r2SCAN meta-GGA run on an O vacancy with added F near the interface of amorphous La2O3 on amorphous SiO2, 2.4 Å into the amorphous La2O3 from interface 1 (remark: one site in one model; the glass itself may hold the carrier; a lower electronic state wasn't relaxed; includes a wider rearrangement of the stack; the same calculation in HSE06 missed its lab check) finished: transition level above valence band of amorphous La2O3 (0/-1) = 3.56 eV